| Formula | Space group | Case | Method | Remark | Semi-local DFT electron affinity (EA) [eV] | IE (semilocal DFT) [eV] |
|---|---|---|---|---|---|---|
| cobalt hydrogencyanamide | Pnnm | (101) surface plane | r2SCAN+rVV10 | the crystal distorts in a learned potential | 4.06 | 4.91 |